* wurtzite GaN [P63mc], Cd on Ga's site next to interstitial Ga, charge +1, spin 1/2, about Cs symmetry, nucleus: N with 4 Ga at 1.94 to 1.97 Å, 2.79 Å from the atom with the most spin: DFT-HSE06 (remark: this charge is never the stable one) ¹⁴N HFC principal value A_ii (lowest in magnitude) 26.0 MHz, ¹⁴N principal hyperfine coupling constant (middle by magnitude) 26.0 MHz, largest-magnitude principal component of the nitrogen-14 hyperfine interaction 35.0 MHz, core polarisation term of the ¹⁴N isotropic HFCC -2.45 MHz
* h-BN [P63/mmc], Si on B's site next to a vacancy of B, at the measured lattice, charge -3, spin 1/2, about C1 symmetry, nucleus: N with 3 B at 1.44 to 1.47 Å, 3.27 Å from the atom with the most spin: DFT-HSE06 ¹⁴N HFC principal value A_ii (lowest in magnitude) 4.80 MHz, ¹⁴N principal hyperfine coupling constant (middle by magnitude) 4.87 MHz, largest-magnitude principal component of the nitrogen-14 hyperfine interaction 8.70 MHz, core polarisation term of the ¹⁴N isotropic HFCC -1.01 MHz